crystal; space group; case; method; surface energy [J/m²]
Ca2SnTe3; P-3m1; (11-20) surface, 6.7 Å film; GGA-PBEsol; 0.65
Sc2RuSn; P4/mmm, tetragonal; (110) face, t_film = 9.1 Å; r2SCAN+SOC; 1.44